Calculated properties

| Formula | Symmetry | Theory | Volume [Å³ per atom] |
|---|---|---|---|
| In4P2NSb | P3m1 | DFT (LDA) | 24.2 |
| CGaNb₂ MAX phase | - | PET-MAD-S 1.6 (machine-learned potential) | 14.5 |